At the r²SCAN, with a whole hole level, hexagonal TiS (P-6m2) (element: S, hole: whole) shows a position of the first maximum in the first derivative of the full-core-hole S K-edge XAS spectrum of 2471.6 eV, an energy of the first absorption maximum at the sulfur K edge in the full-core-hole (FCH) approximation of 2472.7 eV, a σ_abs at the first S K-edge XAS peak (FCH) of 0.161 Mb and a S K-edge XAS energy at maximum intensity, E_max (FCH) of 2472.7 eV.